[DFT (r2SCAN)] rhombohedral CsBiF4 (R-3m), at 3 GPa (remark: doubtful): CBM effective mass = 1.26 m₀